Rh4Cu (space group I4/m) by r2SCAN+SOC -> formation energy 0.03 eV/atom
Ca2 O4 Pt1 (space group No. 55) by DFT-r2SCAN -> formation energy -2.24 eV/atom
Ag3 As2 Cs2 Rb1 (space group No. 166) by r2SCAN+D3(BJ) (remark: doubtful: it includes the strain energy of another functional's geometry) -> formation energy -0.39 eV/atom
SnGaF5 (space group C2/c) by DFT-HSE06 (remark: doubtful: it includes the strain energy of another functional's geometry) -> formation energy -2.55 eV/atom
Ba1 Li2 Mg2 Si2 (space group No. 166) by rMS-RPBEl (remark: doubtful: it includes the strain energy of another functional's geometry) -> formation energy -0.30 eV/atom
K4 Pt2 Se1 Te3 (space group No. 8) by DFT-r2SCAN -> formation energy -0.98 eV/atom
Ga1 In4 P5 (space group No. 82) by DFT-r2SCAN -> formation energy -0.40 eV/atom
H6 Pt1 Rb2 (space group No. 225) by TPSS (remark: doubtful: it includes the strain energy of another functional's geometry) -> formation energy -0.34 eV/atom
Ag8 Au3 (space group No. 12) by AM05 (remark: doubtful: it includes the strain energy of another functional's geometry) -> formation energy -0.04 eV/atom
Ge1 La4 Ru4 Si2 Sn1 (space group No. 107) by MACE-MPA-0 (machine-learned potential) -> formation energy -0.69 eV/atom
Ag1 Sc1 Te2 (space group No. 113) by mBEEF (remark: doubtful: it includes the strain energy of another functional's geometry) -> formation energy -0.91 eV/atom
Ag1 La1 Zn2 (space group No. 62) by SevenNet-l3i5 (machine-learned potential) -> formation energy -0.36 eV/atom